Calculated properties

At the binary-encounter-Bethe (BEB) theory on G0W0 levels//ωB97X-D3(BJ) level, gaseous Zr(vinyl)4 (name: tetravinylzirconium) (remark: not checked against measurements) shows a kiz (Maxwellian, Te = 2 eV) of 1.1e-15 m³/s, a kiz (Maxwellian, Te = 3 eV) of 7.9e-15 m³/s, a kiz (Maxwellian, Te = 5 eV) of 4.5e-14 m³/s and a kiz (Maxwellian, Te = 10 eV) of 2.1e-13 m³/s.
At the r2SCAN ΔSCF level, a Ga atom (neighbours O at 1.86, 1.89, 1.89 and 1.93 Å; H at 1.82 Å; nearest metal Zn at 2.87 Å; 1.82 Å from the defect) at an O vacancy with two H 3.6 and 3.9 Å away (charge +2; as one H on metal and a hydroxyl; the missing O was bonded to 1 In and 3 Zn; the metals nearest to the vacant site are Zn at 1.7 Å, Zn at 2.2 Å, Zn at 2.2 Å, In at 2.5 Å and Zn at 3.0 Å) in amorphous In-Ga-Zn oxide (In:Ga:Zn = 2:1:3) (remark: not checked against measurements; a learned potential made the glass; without the cell's charged background, about 0.2 eV higher per unit of positive charge) shows a Ga 2p binding energy relative to the average for gallium in the defect-free film of -0.05 eV.
At the r2SCAN-D4//ωB97X-D3(BJ) level, the gas-phase dissociation VCpF → VCp + F (remark: not checked against measurements) shows a bond dissociation energy at 0 K of 6.69 eV.
At the r2SCAN+rVV10 level, vacancy-compensated Tm-doped Pca2₁ HfO2, Tm on 6.25% of cation sites and vacancies on 1.56% of O sites (stress-free, one quasi-random Hf30Tm2O63 cell, uniform polarization reversal with oxygen crossing the cation planes, through Pbcm) (remark: this method missed its lab check; real films switch at far lower fields) shows a theoretical intrinsic coercivity from the steepest slope of the polarization-reversal path, forward of 19.1 MV/cm and a backward-switching intrinsic Ec, from the steepest gradient of the energy–polarization path of 17.9 MV/cm.